r²SCAN0 gives BaSr$_2$Ca$_2$O$_5$ in C2/m (remark: doubtful: it includes the strain energy of another functional's geometry) a formation energy referenced to the C2/m phases of BaSr$_4$O$_5$ and BaCa$_4$O$_5$ of 14.25 meV atom⁻¹.